Calculated properties

- LaAcNpN4 [No. 107]: r²SCAN hole mass (in the ab plane) 1.3 m_e, hole mass (along c) 2.9 m_e
- Pd4Au5 [No. 139]: r²SCAN energy of formation -0.10 eV per atom